Calculated properties

r2SCAN + Landauer transport gives Sn at the Σ3 (112)[1-10] CTB in BCC Mo (occupying Mo lattice sites, 2.74 solutes per nm²) (remark: this method missed its lab check on pure metals' clean boundaries; may not be converged) a specific resistance added to the clean boundary's of 0.227 fΩ m², a specific resistance of 0.887 fΩ m², a mean electron reflection probability of 51.6 % and a Landauer conductance per area of 0.5810 ×10¹⁵ S/m².